First-principles data

Task: estimate the PBE0-D3(BJ)//ωB97X-D3(BJ) result for the gas-phase electron-impact dissociative ionization SiFCl2I + e⁻ → Cl⁺ + SiFClI + 2e⁻ (remark: not checked against measurements).
Answer: thermochemical threshold E_th(0 K) 17.52 eV

Task: estimate the ωB97M-V//PBE0-D3(BJ) result for the gas-phase reaction SeCl(NHMe) → SeCl + NHMe (remark: not checked against measurements).
Answer: enthalpy of bond dissociation at 298 K 242.5 kJ/mol, reaction Gibbs free energy at 298 K and 1 bar 196 kJ/mol, reaction Gibbs free energy at 500 K and 1 bar 164 kJ/mol and reaction Gibbs free energy at 700 K and 1 bar 132 kJ/mol

Task: estimate the transition-state theory on optB88-vdW//r2SCAN+rVV10 result for the reaction [C6H6N]* + Mo(NtBu)2(NMe2)2 → NMe2* + [C6H6N]Mo(NtBu)2(NMe2) (Mo(NtBu)2(NMe2)2 = bis(tert-butylimido)bis(dimethylamido)molybdenum) at a full inhibitor layer of aniline (bound by aniline + OH* → C6H6N* + H2O; 4.5 per nm²) on OH-terminated amorphous Al2O3 (7.2 OH nm⁻²) (1.11 nm² cell, gas at 10 Pa) (remark: not checked against measurements; a higher saddle may lie on the way; a surface atom is drawn up, over an unknown barrier; an inhibitor lifts off the surface, over an unknown barrier; crowded by its periodic images; from a constrained structure, not a true saddle; includes a rearrangement of the surface; one patch of a glass that a learned potential made; the slab has a lower form; the top may be a constrained point on the way into the layer; with estimated vibrations).
Answer: Arrhenius activation energy for reaction from the adsorbed state (250 °C) 3.15 eV and log k (base 10, k in s⁻¹) for the surface reaction from the adsorbed state at 250 °C -20.2

Q: What does detailed balance with unit sticking on r2SCAN+rVV10//rev-vdW-DF2 give for Hf/N-terminated HfN(100) with adsorbed O2 (remark: the same calculation in rev-vdW-DF2 missed its lab check on binding energies; the program warned about an electronic state)?
A: The log10 of the thermal desorption rate constant k_des in s⁻¹ at 200 °C is -30.4, the log10 of the thermal desorption rate constant k_des in s⁻¹ at 300 °C is -22.2 and the log10 of the thermal desorption rate constant k_des in s⁻¹ at 400 °C is -16.5.

Task: estimate the PBEsol on r2SCAN geometries result for Al diffusing interstitially in titanium nitride (TiN) (Fm-3m, #225) (remark: not checked against measurements).
Answer: migration barrier in all three dimensions 1.89 eV and dissolution energy of Al at the rate-limiting saddle point (reference: bulk aluminum) 10.04 eV

Task: estimate the DFT-LDA result for CaTiO3 crystallized in a perovskite lattice ((001) film at +1% biaxial strain, space group P21, pseudocubic axes a ≤ b) (remark: not checked against measurements; its symmetry isn't settled).
Answer: unit cell parameter a 3.805 Å, unit-cell edge length b 3.805 Å, c 3.746 Å, volume per f.u. 54.22 Å³, average cation–anion–cation bond angle between linked octahedra 153.4 deg and greatest deviation of any interaxial angle from 90° 1.2 deg

Q: What does r2SCAN on HSE06 geometries give for a N_i center in wurtzite gallium nitride (charge +2, spin 1/2, about C1 symmetry, nucleus: N with 1 N at 1.18 Å and 2 Ga at 2.05 Å, part of the defect, 1.18 Å from the atom with the most spin) (remark: in a test radical the isotropic part was over 25% off the all-electron value)?
A: The ¹⁴N isotropic hyperfine coupling constant is 7.38 MHz and the ¹⁴N anisotropic hyperfine constant b (A∥ = a + 2b) is 15.8 MHz.

Q: What does r2SCAN+rVV10//rev-vdW-DF2 give for Ti(CH3C(CH2)CH3)Cl3(ads) on Al3Ti(110) (Al termination) (remark: the same calculation in rev-vdW-DF2 missed its lab check)?
A: The formation energy relative to Ti(s), CH4(g), HCl(g) and H2(g) is -2.69 eV.

Q: What does ωB97M-V//r2SCAN+rVV10 give for the reaction Mg* + Hacac(g) → Mg(acac)* + H* (on O) at a top Mg atom (originally bonded to 5 O) on MgO(100) at zero adsorbate coverage (1.41 nm² cell) (remark: not checked against measurements)?
A: The reaction energy of ligand uptake is -1.48 eV.

Task: estimate the harmonic transition-state theory on rev-vdW-DF2 result for the reaction CH2C(CH2)NCH* → CH2C(CH2)N* + CH* on Si-terminated CoSi2(111) (remark: this method missed its lab check on barriers).
Answer: log10 k_f(200 °C) in s⁻¹ 4.3, log10 k_f(300 °C) in s⁻¹ 5.8, log10 k_f(400 °C) in s⁻¹ 6.9 and base-10 logarithm of the per-site reverse rate constant in s⁻¹ at 300 °C and unit coverages 7.3

Q: What does r2SCAN+rVV10 give for pseudomorphic Ta on bare θ-TaN(0001), ending in Ta (3 monolayers) (remark: the slab's magnetism may be an artefact)?
A: The surface work function is 5.04 eV, the minimum interatomic distance between the first monolayer and substrate Ta is 2.85 Å, the Bader charge per atom in the first layer is 0.03 e, the magnitude of the topmost atomic layer's Hirshfeld magnetic moment per atom (spin only) is 0.00 Bohr magnetons and the surface d-band center vs. E_F, top layer is 1.23 eV.

Q: What does harmonic transition-state theory on RPBE//rev-vdW-DF2 give for the surface reaction Al(C2H5)3* + RuF5* ⟶ Al(C2H5)3F* + RuF4* on the Al-terminated RuAl(100) slab (remark: only an estimate, as no saddle converged; further bonds break past the saddle)?
A: The base-10 logarithm of the per-site reverse rate constant in s⁻¹ at 300 °C and unit coverages is -9.6.

Q: What does HSE06-D3(BJ)//r2SCAN+rVV10 with a CCSD(T) cluster correction give for the reaction C2H2(g) → C2H2* (addition to dangling bonds; one C atom bonds to each site) at the two atoms of one dimer (bare Si and bare Si) on Si(001)-(2×1):H surface, apart from the reacting sites (2.36 nm² cell) (remark: not checked against measurements)?
A: The adsorption energy before reaction (negative if bound) is -0.28 eV and the ΔE_rxn from the separated reactants to the product is -2.94 eV.

Task: estimate the HSE06 on r2SCAN geometries result for an H atom (neighbours Zn at 1.59 Å (which has 3 O), Zn at 1.65 Å (3 O); nearest O at 2.55 and 2.62 Å) at an O vacancy holding one H (charge -1; as H on metal; the missing O was bonded to 1 Ga and 2 Zn; nearest metals Zn at 1.6 Å, Ga at 1.7 Å, Zn at 2.1 Å, Zn at 2.8 Å and Zn at 3.7 Å) in low-density amorphous InGaZnO4 (5.24 g/cm³) (remark: such values missed their lab check, which had only other elements; a learned potential made the glass; it may ionize in a larger cell; metals trap two of the electrons, and in HSE06 such forms are almost never as stable as charge +1).
Answer: ²H quadrupole coupling constant C_Q 0.080 MHz and quadrupolar asymmetry 0.43

Task: estimate the RPBE//rev-vdW-DF2 result for molybdenum (111) substrate carrying an adsorbed layer of atomic aluminum (1.2 nm² cell) (remark: not checked against measurements; lies above a mixture of thinner and denser layers in rev-vdW-DF2).
Answer: ΔE_f per adsorbate at 2.5 nm^-2 vs. Al(s), mean -1.22 eV

Q: What does r2SCAN + Landauer transport give for the BCC W(110) to CsCl-type IrAl(110) contact (listed from the bottom up, matched at 4:2 surface cells, strained by up to 2.9%, close-packed rows parallel) (remark: this method missed its lab check on sharp joins of pure metals; an idealized interface)?
A: The resistance-area product is 10.7 fΩ m², the average electron reflection coefficient, incident from the bottom W is 91.4 %, the ⟨R⟩ from the top IrAl side is 74.9 % and the Landauer conductance per unit area is 0.07792 ×10¹⁵ S/m².

Task: estimate the rev-vdW-DF2 result for the band of the rock of NH2 bonded to Al (mixed with the torsion of NH2 bonded to Al; the 2nd highest in wavenumber of 3 such; 2 modes per cell) on AlN(0001) with NH3 on one quarter of the topmost Al atoms and NH2 on all the others (1.0 nm² cell) (remark: the slab has an unscreened polarization field).
Answer: intensity-weighted band center in the harmonic approximation 759 cm⁻¹

Task: estimate the r2SCAN meta-GGA result for a Ga atom (bonded to 5 O; to 4 O without the defect; 3.11 Å from the defect) at an O vacancy (charge +2; the missing O was bonded to 1 In and 2 Ga; nearest metals Ga at 2.3 Å, Ga at 2.4 Å, In at 2.4 Å, Ga at 3.1 Å and Ga at 3.1 Å) in indium gallium oxide (amorphous, 2 In per 1 Ga) (remark: not checked against measurements; a learned potential made the glass; the structure isn't a minimum in HSE06; includes a lasting rearrangement of the glass; without the cell's charged background, about 0.2 eV higher per unit of positive charge; with the core hole its sign may differ).
Answer: initial-state Ga 1s core-level binding energy shift relative to the Ga average in the defect-free film 0.38 eV and initial-state chemical shift of the Ga 1s XPS binding energy from the same atom's defect-free value 0.30 eV

Q: What does rev-vdW-DF2 give for adsorbed Nb(N(CH3)2) fragment on the Si-terminated (10-12) facet of NbSi2?
A: The shortest Nb-Si distance (adsorbate Nb, surface Si) is 2.58 Å, the nearest-neighbor distance from adsorbate Nb to surface Nb is 3.22 Å, the internal Nb-N bond length of the adsorbate is 1.98 Å, the length of the longest C-N bond within the adsorbed species is 1.46 Å and the internal Nb-C bond length of the adsorbate is 2.73 Å.

Q: What does detailed balance with unit sticking on r2SCAN+rVV10//rev-vdW-DF2 give for N2 adsorbed on Si-terminated C54-TiSi2(111) (remark: the same calculation in rev-vdW-DF2 missed its lab check on binding energies)?
A: The log10 of the thermal desorption rate constant k_des in s⁻¹ at 200 °C is 12.4, the log10 of the thermal desorption rate constant k_des in s⁻¹ at 300 °C is 12.8 and the log10 of the thermal desorption rate constant k_des in s⁻¹ at 400 °C is 13.2.

Q: What does HSE06 hybrid DFT give for RhHfGe (P-62m, #189) (r2SCAN structure)?
A: The resistivity–mean free path product for transport along a, constant-λ approximation is 27.1 ×10⁻¹⁶ Ω m², the ρ₀λ product along c (constant mean free path approximation) is 13.5 ×10⁻¹⁶ Ω m² and the ρλ product (constant mean free path, from the direction-averaged conductivity) is 20.3 ×10⁻¹⁶ Ω m².

Q: What does r2SCAN meta-GGA give for a regular Si-O bond near the interface of monoclinic HfO2(001) on amorphous SiO2 (0.6 Å into the amorphous SiO2 from interface 1, total charge 0, reaction: Si-O + H2 → Si-H + H-O) (remark: one path at one site in one model; the bonds that change differ from those named; may include a change elsewhere in the stack; not checked against measurements)?
A: The reaction energy ΔE_r (E_FS − E_IS) is 1.06 eV.

Task: estimate the optB88-vdW//rev-vdW-DF2 result for c-CCHCHCHCH/Rh(111) (remark: the same calculation in rev-vdW-DF2 missed its lab check).
Answer: formation energy relative to CH4(g) and H2(g) 4.90 eV

Task: estimate the HSE06-D3(BJ)//r2SCAN+rVV10 result for the reaction HfCl4 → HfCl3* + Cl* (dissociative adsorption) on bare β-Si3N4(0001) (1.50 nm² cell) (remark: not checked against measurements; other bonds change too).
Answer: ΔE_rxn from the separated reactants to the product -6.24 eV

Task: estimate the ωB97X-D3(BJ) result for the gas-phase ligand-exchange reaction HfF4 + AlH(CH3)2 → HfHF3 + Al(CH3)2F.
Answer: length of the new hafnium–hydrogen bond in the first reaction product 1.85 Å, Hf–H Mayer bond order in the first product (new bond) 0.97, net atomic charge of Hf in the first product by Hirshfeld partitioning 0.96 e, interatomic distance R(Al-F) of the newly created bond in the second product 1.67 Å, Mayer bond order of the second product's new aluminum–fluorine bond 1.06 and Hirshfeld (stockholder) charge on the second product's Al atom 0.65 e

Task: estimate the r2SCAN meta-GGA result for an O atom (of a hydroxyl; neighbours Ga at 2.05 Å (which has 5 O), Zn at 2.09 Å (4 O), Zn at 2.30 Å (5 O); H at 0.971 Å; 0.97 Å from the defect) at interstitial H (charge -1; as a hydroxyl; nearest metals Zn at 2.4 Å, Zn at 2.5 Å, Ga at 2.5 Å, Zn at 2.8 Å and In at 3.1 Å) in amorphous oxide with a metal composition of In:Ga:Zn = 1:3:2 (remark: not checked against measurements; a learned potential made the glass; metals trap two of the electrons, and in HSE06 such forms are almost never as stable as charge +1; includes a lasting rearrangement of the glass; without the cell's charged background, about 0.2 eV higher per unit of positive charge; with the core hole its sign may differ).
Answer: initial-state O 1s core-level binding energy shift relative to the O average in the defect-free film 0.49 eV and initial-state chemical shift of the O 1s XPS binding energy from the same atom's defect-free value 0.71 eV

Q: What does HSE06 ΔSCF on r2SCAN geometries give for an In atom (neighbours O at 2.09, 2.12, 2.19, 2.21, 2.26 and 2.31 Å; nearest metal In at 3.16 Å; 2.73 Å from the defect) at interstitial H (charge +1; as a hydroxyl; nearest metals In at 2.5 Å, Ga at 2.6 Å, In at 2.7 Å, In at 2.7 Å and In at 2.8 Å) in amorphous In-Ga-Zn oxide (In:Ga:Zn = 3:1:1) (remark: not checked against measurements; a learned potential made the glass; without the cell's charged background, about 0.2 eV higher per unit of positive charge)?
A: The E_B(In 3d) − ⟨E_B(In 3d, defect-free film)⟩ is 0.08 eV.

Q: What does r2SCAN+rVV10 give for the reaction P-O + HF → P-F + H-O of one molecule with one P-O bond in phosphosilicate glass (PSG) with P:Si = 1:8 (Si32P4O74 model) (at one 1.56 Å bond picked as typical, with the attacked P bonded to 4 O, and the leaving O to 1 P and 1 Si at an angle of 143° to the bond) (remark: the glass is a bond-switching model)?
A: The zero-point energy correction to the pre-reaction complex energy (relative to the free gas and the empty glass) is 0.07 eV and the ΔZPE of reaction (vs. free molecule + bare glass) is 0.11 eV.

Task: estimate the DFT-LDA result for Al/Ta co-substituted anatase TiO2 with 2 Al and 2 Ta on the Ti sublattice per 8 f.u. (lowest arrangement found, stress-free, space group C222, the ideal anatase cell's axes a ≤ b, single domain at 0 K and fixed strain) (remark: the same calculation in r2SCAN+rVV10 missed its lab check).
Answer: large-signal permittivity along b over ±1 MV/cm 29.3, b-axis polarisation at 1 MV/cm relative to zero field 2.51 μC cm⁻² and energy storage density at 1 MV/cm along b 1.25 J/cm³

Task: estimate the RPBE//rev-vdW-DF2 result for the dissociation step *(CH3)2NNH2 → *N(CH3)2 + *NH2 on F/Ir(111) with 11.6 F atoms per nm² already on the surface (1.03 nm² cell) (remark: any barrier to entering the layer is left out).
Answer: saddle-point energy with respect to the gaseous reactant -1.23 eV

Task: estimate the LC-ωPBE-D3(BJ)/SMD//B3LYP-D4 with no outer waters result for the aqueous conversion of [Hf(HPO4)(OH)2(H2O)3] (pentagonal bipyramidal, singlet, ligand bound by 2 phosphoryl O, protonated at phosphoryl O) to [Hf(H2PO4)(OH)3(H2O)2] (octahedral, singlet, ligand bound by 1 phosphoryl O, protonated at phosphoryl O ×2) (balanced by liquid water; ligand, in any protonation state: phosphate) (remark: not checked against measurements).
Answer: change in standard Gibbs free energy at 25 °C -1.7 kJ/mol

Q: What does PBEsol ΔSCF on HSE06 geometries give for an O atom (bonded to 1 H at 0.99 Å, 1 Ga at 1.96 Å, 1 Zn at 2.24 Å and 1 In at 2.47 Å; bonded to the added H; 4.0 Å into the amorphous InGa3Zn2O8 from the interface) at W on Ga's site with added H (charge +4; 2.8 Å into the amorphous InGa3Zn2O8 from the interface) in a stack of amorphous Al2O3 film on amorphous InGa3Zn2O8 (remark: atoms' shifts narrowly missed their lab check; one small model of the interface; includes a wider rearrangement of the stack; a lower structure may be missing)?
A: The O 1s BE shift (reference: mean peak position inside the amorphous InGa3Zn2O8, defect absent) is 1.58 eV, the initial-state part of ΔE_B(O 1s) w.r.t. the mean E_B of interior sites in amorphous InGa3Zn2O8 with the defect absent is 1.19 eV and the final-state term in ΔE_B(O 1s), taking the interior mean of the defect-free amorphous InGa3Zn2O8 as zero is 0.39 eV.